rhombohedral InGeSbSe₄ in R3m, +4.5% shear, axes [112̄0] and [0001] by optB88-vdW => energy relative to the unstrained cell 2.933 meV/atom, shear stress 0.790 GPa
cubic HgTe in F4̄3m, under biaxial strain of +2.4% in the (001) plane, other dimensions fixed by r2SCAN => lowest optical phonon at the zone centre (negative if imaginary) 87.87 cm⁻¹
tetragonal AlZrSc in P4/nmm by HSE06 => density of states within about 0.2 eV of the Fermi level 0.625 states/eV per atom
orthorhombic ZnAl₅V₂ in Cmmm by PBEsol => density 4.379 g/cm³, mean distance to the nearest neighbour 2.631 Å, lattice constant a 5.275 Å, lattice constant b 8.234 Å, lattice constant c 5.275 Å, mean distance from Al to its 12 nearest neighbours 2.732 Å
orthorhombic SnInAgTi in Pmmm by PBEsol => density of states within about 0.2 eV of the Fermi level 0.511 states/eV per atom, mean Fermi velocity 4.391 10⁵ m/s, shear modulus (Hill average) 36.09 GPa, Young's modulus (Hill average) 96.46 GPa, Drude plasma energy (mean over directions) 4.506 eV, resistivity times mean free path, ρλ (mean over directions) 14.61 10⁻¹⁶ Ω m²
orthorhombic In₃P₂As in Pmn2₁ by PBEsol => shear modulus (Hill average) 30.32 GPa, Young's modulus (Hill average) 78.39 GPa, Poisson's ratio (Hill average) 0.293, Vickers hardness (empirical estimate) 4.579 GPa, longitudinal speed of sound in a polycrystal 4.516 km/s, transverse speed of sound in a polycrystal 2.446 km/s
tetragonal VLaNaO₄ in P4/nmm, -0.75% [001] uniaxial strain by PBEsol (remark: not the ground state) => net magnetic moment 0.11 μB per atom
TaCoGe in P63mc by HSE06 => calculated band gap 0.00 eV
rhombohedral Ra₂AsI in R3̄m, ε = -3% along [112̄0], all other strain components zero by r2SCAN+D3(BJ) => energy relative to the unstrained cell 6.109 meV/atom, uniaxial stress, positive in tension -1.475 GPa
trigonal Mg₂Cu₂Sr₃P₄ in P3̄m1 by HSE06 (remark: without LO-TO splitting) => highest zone-center phonon frequency 347 cm⁻¹
orthorhombic Pt₄ScHfMg₂Sr₂ in C222 by HSE06 => volume 22.6 Å³ per atom
orthorhombic InPdTi in Cmcm, in the HfPdIn lattice by PBEsol+DMFT => largest lasting moment of a d shell in the paramagnet 0.501 μB, largest instantaneous moment of a d shell 1.705 μB, mass enhancement of the quasiparticles 1.496
orthorhombic CdSrBaF₆ in Imm2 by BLYP => volume 17.4 Å³ per atom
AuCuIn4 in P4/mmm, -0.5% biaxial strain in the (110) plane by r2SCAN => strain normal to the (110) plane 0.659 %
tetragonal Al₃V₄ in I4/mmm by HSE06 => calculated band gap 0.00 eV
NbV2S6 in R-3 by rVV10+SOC => density of states within about 0.2 eV of the Fermi level 0.603 states/eV per atom, largest spin moment on one atom 0.797 μB, largest orbital moment on one atom, in size 0.014 μB